| crystal | case | method | remark | result |
|---|---|---|---|---|
| amorphous InGaZnO4 surface carrying 6.9 × 10¹⁴ OH/cm² | band of the bend of OH bonded to Ga (the lower in wavenumber of 2 such; one mode per cell) at the reacting site before the step O-H* + Si(OEt)4 → O-Si(OEt)3* + EtOH, computational cell 1.2 nm² in area | r2SCAN+rVV10 | such values missed their lab check in r2SCAN+rVV10; one small patch, and a learned potential made the glass | vibrational frequency in the harmonic approximation 827 cm-1 |
| AlN (aluminum nitride) | complex formed by carbon substituting for nitrogen and beryllium substituting for aluminum (CN–BeAl), charge +4, C1 symmetry, local vibrational mode: the highest of 3, mainly a stretch of N-C | PBEsol at r2SCAN's lattice | - | harmonic frequency calculated in the 72-atom host supercell with one k-point 1168 cm-1 |